Simulation summary

Crystal & Case & Functional & Remark & Segregation energy from its most stable site in bulk Mo (negative if bound) (most stable site) [eV] \\
\hline
N at the [1-10]-tilt Σ3 (111) symmetric grain boundary in bcc Mo & 1.45 solute atoms/nm² & RPBE & the same calculation in r2SCAN missed its lab check & -2.25 \\